tetragonal ordered W₀.₅Mo₀.₅O₃ (space group P4mm, tetragonal)
functional: r2SCAN
remark: doubtful
electron band mass: 0.25 m0